Simulation summary

Within CCSD(T)//ωB97X-D3(BJ), gaseous SiH(NMe2) (name: (dimethylamido)hydridosilicon) (remark: not checked against measurements) is found to have an IP_vert of 8.44 eV and an adiabatic ionisation energy of 8.08 eV.
Within ωB97M-V//ωB97X-D3(BJ), gaseous V(O)H3 (name: trihydridooxovanadium) (remark: not checked against measurements) is found to have an IP_vert of 12.00 eV, a vertical electron affinity of 1.88 eV, an adiabatic electron affinity of 2.45 eV and a vertical detachment energy of the anion of 2.78 eV.
gaseous SnH2(SiH3) (name: dihydrido(silyl)tin) was studied in ωB97M-V//ωB97X-D3(BJ) (remark: not checked against measurements), where its IP_vert equals 7.87 eV, its adiabatic ionisation energy equals 7.13 eV, its vertical electron affinity equals 1.45 eV, its adiabatic electron affinity equals 2.14 eV and its vertical detachment energy of the anion equals 2.69 eV.
Within r2SCAN-D4//ωB97X-D3(BJ), gaseous PCl2(OEt) (name: dichloro(ethoxy)phosphine) (remark: not checked against measurements) is found to have an IP_vert of 9.77 eV, an adiabatic ionisation energy of 8.91 eV, an adiabatic electron affinity of 1.00 eV and a vertical detachment energy of the anion of 3.03 eV.
gaseous Sb(CF3)Cl2 (name: dichloro(trifluoromethyl)antimony) was studied in ωB97M-V//ωB97X-D3(BJ) (remark: not checked against measurements), where its IP_vert equals 10.43 eV, its adiabatic ionisation energy equals 9.91 eV, its vertical electron affinity equals 0.58 eV, its adiabatic electron affinity equals 2.00 eV and its vertical detachment energy of the anion equals 3.76 eV.
Within ωB97M-V//ωB97X-D3(BJ), gaseous VEtCl3 (name: trichloro(ethyl)vanadium) (remark: not checked against measurements) is found to have an IP_vert of 8.96 eV, an adiabatic ionisation energy of 8.72 eV, a vertical electron affinity of 2.92 eV, an adiabatic electron affinity of 3.45 eV and a vertical detachment energy of the anion of 3.88 eV.
gaseous GaMe3(SMe2) (name: (dimethyl sulfide)trimethylgallium) was studied in PBE0-D3(BJ)//ωB97X-D3(BJ) (remark: not checked against measurements), where its IP_vert equals 8.58 eV, its adiabatic ionisation energy equals 7.60 eV and its EA_ad (anion is a loosely bound fragment complex) equals 0.08 eV.
Within PBE0-D3(BJ)//ωB97X-D3(BJ), gaseous WPhF5 (name: pentafluoro(phenyl)tungsten) (remark: not checked against measurements) is found to have an IP_vert of 9.69 eV, an AIE (cation rearranges) of 9.21 eV, a vertical electron affinity of 2.53 eV, an adiabatic electron affinity of 2.97 eV and a vertical detachment energy of the anion of 3.46 eV.
Within CCSD(T)//ωB97X-D3(BJ), gaseous B(NH2)3 (name: triaminoborane) is found to have an IP_vert of 9.21 eV.
Within B2GP-PLYP-D3(BJ)//ωB97X-D3(BJ), gaseous Zr(NH2)4 (name: tetraamidozirconium) (remark: not checked against measurements) is found to have an IP_vert of 8.85 eV and an adiabatic ionisation energy of 8.09 eV.
gaseous PO2Br (name: bromodioxophosphorus) was studied in B2GP-PLYP-D3(BJ)//ωB97X-D3(BJ) (remark: not checked against measurements), where its IP_vert equals 11.90 eV, its adiabatic ionisation energy equals 11.89 eV, its vertical electron affinity equals 0.78 eV, its adiabatic electron affinity equals 2.26 eV and its vertical detachment energy of the anion equals 3.45 eV.
gaseous GaBr3 (name: gallium tribromide) was studied in B2GP-PLYP-D3(BJ)//ωB97X-D3(BJ), where its IP_vert equals 10.93 eV.
Within CCSD(T)//ωB97X-D3(BJ), gaseous MoCl(NH2) (name: amidochloromolybdenum) (remark: not checked against measurements) is found to have an IP_vert of 8.13 eV, an adiabatic ionisation energy of 7.70 eV and a vertical electron affinity of 0.88 eV.
Within CCSD(T)//ωB97X-D3(BJ), gaseous VBr3 (name: vanadium tribromide) (remark: not checked against measurements; a large triples correction) is found to have an IP_vert of 8.82 eV and an adiabatic ionisation energy of 8.64 eV.
gaseous CBrI3 (name: bromotriiodomethane) was studied in CCSD(T)//ωB97X-D3(BJ), where its IP_vert equals 9.06 eV.
gaseous WI5 (name: tungsten pentaiodide) was studied in B2GP-PLYP-D3(BJ)//ωB97X-D3(BJ) (remark: not checked against measurements), where its IP_vert equals 7.33 eV and its adiabatic electron affinity equals 3.35 eV.
Within PBE0-D3(BJ)//ωB97X-D3(BJ), gaseous Ru(C6H6) (name: (benzene)ruthenium) (remark: not checked against measurements) is found to have an IP_vert of 6.31 eV, an adiabatic ionisation energy of 6.27 eV, a vertical electron affinity of 0.39 eV, an adiabatic electron affinity of 0.45 eV and a vertical detachment energy of the anion of 0.40 eV.
Within ωB97M-V//ωB97X-D3(BJ), gaseous GeF2Cl2 (name: dichlorodifluorogermane) is found to have an IP_vert of 12.72 eV.
gaseous RuMeCl (name: chloro(methyl)ruthenium) was studied in PBE0-D3(BJ)//ωB97X-D3(BJ) (remark: not checked against measurements; a ground state's spin is unsure), where its IP_vert equals 9.05 eV, its adiabatic ionisation energy equals 8.10 eV, its vertical electron affinity equals 1.84 eV and its adiabatic electron affinity equals 1.93 eV.
gaseous Ir(OMe)2 (name: dimethoxoiridium) was studied in B2GP-PLYP-D3(BJ)//ωB97X-D3(BJ) (remark: not checked against measurements; a ground state's spin is unsure), where its IP_vert equals 8.04 eV, its adiabatic ionisation energy equals 7.13 eV, its vertical electron affinity equals 1.07 eV and its adiabatic electron affinity equals 1.62 eV.
Within PBE0-D3(BJ)//ωB97X-D3(BJ), gaseous Ir(acac)3 (name: tris(acetylacetonato)iridium) (remark: not checked against measurements) is found to have an IP_vert of 6.68 eV and an adiabatic ionisation energy of 6.51 eV.
Within PBE0-D3(BJ)//ωB97X-D3(BJ), gaseous Ta(NtBu)(OH)3 (name: (tert-butylimido)trihydroxotantalum) (remark: not checked against measurements) is found to have an IP_vert of 8.80 eV and an adiabatic ionisation energy of 7.94 eV.
Within r2SCAN-D4//ωB97X-D3(BJ), gaseous AsI3 (name: arsenic triiodide) (remark: this method's mean absolute error is over its lab check's limit) is found to have an IP_vert of 8.82 eV.
Within CCSD(T)//ωB97X-D3(BJ), gaseous c-C4H8 (name: cyclobutane) is found to have an IP_vert of 11.07 eV and an adiabatic ionisation energy of 9.78 eV.